First-principles data

formula & space group & method & elastic stiffness c44 [GPa] & ν$_{H}$ & longitudinal sound velocity v$_{l}$ (polycrystalline) [km s⁻¹] & speed of sound (shear waves, polycrystal) [km s⁻¹] & Debye temperature from elastic constants [K] \\
\hline
LaCo2GeSi & I4mm & PET-OMat-S (machine-learned potential) & 86.17 & 0.258 & 5.169 & 2.953 & 382.3 \\